Calculated properties

Crystal & System & Functional & Remark & Middle-anion height above the mean metal plane at s = 2.36 Å [angstrom] & Middle-anion height above the mean metal plane at s = 2.75 Å [angstrom] & Middle-anion height above the mean metal plane at s = 3.06 Å [angstrom] & Middle-anion height above the mean metal plane at s = 3.33 Å [angstrom] & Middle-anion height above the mean metal plane at s = 3.65 Å [angstrom] & Middle-anion height above the mean metal plane at s = 3.96 Å [angstrom] \\
\hline
monolayer of Ga2S2Se adopting the α-In2Se3 structure, layer sequence Se–Ga–S–Ga–S from top to bottom & polar form with its fourfold metal at the bottom, uniform polarization reversal at fixed lattice, starting from fourfold metal below and sixfold above, s = path length over all atoms & r2SCAN+rVV10 & not checked against measurements & -0.06 & -0.12 & -0.19 & -0.24 & -0.29 & -0.32 \\